Simulation summary

## amorphous La2O3, reaction La-O + H2 → La-H + H-O of one molecule with one La-O bond, at one 2.39 Å bond picked for a low transition state and for a low product, with the attacked La bonded to 6 O, and the leaving O to 3 La at angles of 105° and 106° to the bond
r2SCAN+rVV10 results
remark: this method missed its lab check on reaction energies; a learned potential made the glass; other bonds change too; the search is unsure in glasses with a metal; the attacked bond doesn't fully break
ΔE<sub>rxn</sub> (vs. free molecule + empty glass, negative = favourable): -0.83 eV

## α-cristobalite SiO2(101) with 4.9 single silanols per nm², reaction O-Zr(NEtMe)3* → O-Zr(NEtMe)(NMeCHMe)* + HNEtMe (hydrogen transfer between ligands; following O-H* + Zr(NEtMe)4 → O-Zr(NEtMe)3* + HNEtMe; the grafted Zr is bonded to one O and one OH of the surface), 1.63 nm² cell
HSE06-D3(BJ)//r2SCAN+rVV10 results
remark: not checked against measurements
E<sub>a</sub>: 1.34 eV

## CH<sub>3</sub>CHCH<sub>2</sub>* → CH<sub>2</sub>CHCH<sub>2</sub>* + H* on the Ni-terminated δ-Ni<sub>2</sub>Si(100) surface (b < a < c setting) with 13.4 Si/nm² preadsorbed, cell cross-section 1.05 nm^2
r2SCAN+rVV10//rev-vdW-DF2 results
remark: the same calculation in rev-vdW-DF2 missed its lab check on clean surfaces' barriers; the surface itself rearranges; the barrier may be too high, as the path starts above the reactants' lowest state
activation energy from the adsorbed reactant: 1.43 eV
activation energy of the reverse reaction from the separately adsorbed products: 1.81 eV

## amorphous Si2N2O with 1.7 NH2, 3.4 OH and 3.4 NH per nm², surface N atom (bonded to 2 H and Si, and to Hf of the adsorbate; level with the adsorbate-free surface's top heavy atom; one of 2 alike) beside intact adsorbed HfCl4, coverage 0.85 per nm²
PBEsol ΔSCF on r2SCAN+rVV10 geometries results
remark: its lab check passed, but had no case like this; one small patch, and a learned potential made the glass; the surface is metastable, as it has a lower form
E<sub>B</sub>(N 1s) (adsorbate-free surface E<sub>vac</sub> = 0, calibrated to one experimental line): 404.34 eV
ΔBE(N 1s) vs. the substrate peak: 2.05 eV

## Ru(0001) fully covered with fcc-site H, surface Ru atom (bonded to H and 12 Ru; 2.1 Å below the adsorbate-free surface's top heavy atom; one of 3 alike) beside intact adsorbed SiH3(NMe2), 0.99 nm⁻² coverage
r2SCAN+rVV10 results
ruthenium–hydrogen bond length: 2.00 Å
smallest bonded Ru–Ru distance: 2.62 Å
longest Ru-Ru bond distance: 2.83 Å

## GaN (gallium nitride), defect pair of a Sc atom occupying a Ga lattice site and a Sc atom occupying a Ga lattice site, charge 0, atom: N with 4 Ga at 1.96 to 1.98 Å, 3.1 Å from the defect
r2SCAN results
N Bader charge q (ground state): -1.63 e
defect-induced change in the Bader charge on nitrogen: -0.02 e

## F-43m 3C-SiC with V impurities filling 3.12% of the C sites (N_V = 1.5×10²¹ cm⁻³), periodically repeated neutral impurity with 3m point symmetry, at the pure host's r2SCAN lattice constants, SOC not included
HSE06 on r2SCAN geometries results
remark: not checked against measurements; the valence band edge is ill-defined
band center of the minority-spin V d impurity band in the conduction band relative to E<sub>VBM</sub>: 4.09 eV
minority-spin V d conduction-band level bottom above the VBM: 3.96 eV
highest energy of the minority-spin V d-like states in the conduction band above the top of the valence band: 4.20 eV
occupation of the minority-spin V d state in the CB: 0.0 %
V projection of the minority-spin V d-like band in the CB: 42 %

## near-interfacial H_i defect in the SiO<sub>2</sub>-on-Si(001) structure (model #3), distance 1.3 Å into a-SiO<sub>2</sub> from interface 1, bonding: 1 Si (charge +1), 1 Si (charge -1), E<sub>F</sub> = VBM of Si, referenced to H<sub>2</sub> molecules
HISS results
remark: one site in one model; its rebonding leaves an atom further out short of a bond; not checked against measurements
ΔH<sub>f</sub> (q = -1): 2.48 eV

## clean Ge(100)-p(2×2) with buckled dimers, surface Ge atom (bonded to H and 3 Ge; 0.7 Å below the adsorbate-free surface's top heavy atom) beside intact adsorbed SiH3(NiPr2), 0.78 nm⁻² coverage
PBEsol ΔSCF on r2SCAN+rVV10 geometries results
remark: its lab check passed, but had no case like this; a 3p hole stands in for the 3d one
E<sub>B</sub>(Ge 3d5/2) (adsorbate-free surface E<sub>vac</sub> = 0, calibrated to one experimental line): 34.09 eV
ΔBE(Ge 3d5/2) vs. the substrate peak: 0.26 eV

## Ga:Hf<sub>0.5</sub>Zr<sub>0.5</sub>O<sub>2</sub> in the antipolar Pbca phase, 12.5 cation% Ga, with compensating V_O on 3.12% of O sites, film constrained in plane to the (001) net of the polar phase, biaxially strained by -2%, own lowest-energy orientation, alloy modeled by one Hf<sub>14</sub>Zr<sub>14</sub>Ga<sub>4</sub>O<sub>62</sub> SQS
r2SCAN+rVV10 results
remark: not checked against measurements
short lattice constant of the pseudocubic cell: 4.915 Å
intermediate edge length of the pseudocubic cell: 5.146 Å
longest pseudocubic lattice parameter: 5.197 Å

## Si (silicon), defect pair of substitutional Au and substitutional Ge, charge 0, spin 3/2, about C3v symmetry, nucleus: Si with 3 Si at 2.35 Å and 1 Ge at 2.38 Å, 3.96 Å from the atom with the most spin, mean of 3 alike
HSE06 results
remark: the ground state is unsure
N↑ − N↓ in the atom's Voronoi cell: 0.044 electrons
site-projected net spin of s character (PAW sphere): 0.001 electrons
site-projected net spin of p character (PAW sphere): 0.012 electrons
d-projected spin magnetization within the atom's PAW sphere: 0.004 electrons

## cleavage of the boron–nitrogen bond of B(OH)<sub>2</sub>-NHBH<sub>2</sub>, a cluster model of BN, by water in aqueous solution, 3 additional explicit water molecules, pure water, associative mechanism
r2SCAN-D4/SMD//B3LYP-D4 results
remark: this method missed its lab check; a lower path may exist
log₁₀(k<sub>TST</sub>/s⁻¹) per bond (pure H₂O, 25 °C): -2.4